Calculated properties

Q: What does r2SCAN with spin–orbit coupling give for Pb5V3O12Cl in P63/m?
A: The valence-band spin splitting is 0.00 meV, the valence-band spin-splitting coefficient α is 0.00 eV Å, the CB spin splitting is 0.00 meV and the spin-splitting parameter α of the conduction band is 0.00 eV Å.

Q: What does DFT-r2SCAN give for Ir2RhTi in P4/mmm, no. 123?
A: The absorptive part ε2 of the interband dielectric function averaged from 800 to 2500 nm is 35.

Q: What does DFT-r2SCAN give for Al3Ni4Si in R3, no. 146?
A: The N_3d(EF) of Ni in states/(eV·Ni atom) is 0.26, the N_3p(EF) of Al in states/(eV·Al atom) is 0.16 and the N_3p(EF) of Si in states/(eV·Si atom) is 0.16.

Q: What does r2SCAN+rVV10 give for Rb2CeSb2O6 in C2/m?
A: The volume per atom is 22 Å^3/atom.

Q: What does DFT-r2SCAN give for In2ZnPd2 in Immm, no. 71?
A: The elastic constant C44 is 30.7 GPa, the elastic constant C55 is 24.7 GPa and the elastic constant C66 is 47.8 GPa.

Task: estimate the DFT-r2SCAN result for Ni2SmB2 in C2/c, no. 15.
Answer: elastic constant C46 -16.8 GPa

Task: estimate the r2SCAN+rVV10 result for SmTe3 in Cmcm, no. 63.
Answer: bulk modulus K 46 GPa

Q: What does DFT-r2SCAN give for Y3O4Br in Cmcm?
A: The bulk modulus K is 112 GPa.

Q: What does r2SCAN+U give for Ni3P3O11 in P2_1/c, no. 14?
A: The separation of the two highest valence bands in the VBM spin channel is 0.00 eV.

Task: estimate the r2SCAN+rVV10 result for PbKBr3 in Cmcm, no. 63.
Answer: convex hull distance ΔE_hull 10 meV/atom, cohesive energy (E_coh) 3.13 eV per atom, calculated density 4.76 g cm⁻³ and energy of formation including the spin-orbit interaction -1.375 eV per atom

Q: What does DFT-r2SCAN give for Yb2Se3O12 in P2_1/c, no. 14?
A: The abs(m_spin) on Yb (SOC) is 0.87 μB and the total spin moment M_spin with spin–orbit coupling (SOC) is 1.83 μB per formula unit.

Q: What does DFT-r2SCAN give for BaNi5P2 in Immm?
A: The product of resistivity and electron mean free path along the least favourable axis is 37.4 ×10⁻¹⁶ Ω m².

Q: What does DFT-r2SCAN give for Sn2Cu9Y in P4/mbm, no. 127?
A: The avg. Bader vol. (Y) is 15.3 Å3, the avg. Bader vol. (Cu) is 13.1 Å3 and the avg. Bader vol. (Sn) is 20.1 Å3.

Task: estimate the r2SCAN+rVV10 result for K2PbI2F2 in I4/mmm.
Answer: VB1–VB2 splitting 0.86 eV

Task: estimate the DFT-r2SCAN result for HfCo4P2 in P42/mnm.
Answer: total magnetic moment per atom 0.0 μB/atom

Task: estimate the r2SCAN shifted to the HSE06 gap result for ZnCaSbF in P4/nmm, no. 129.
Answer: ordinary-ray index of refraction at a wavelength of 589 nm 3.59 and c-axis refractive index at 589 nm 3.17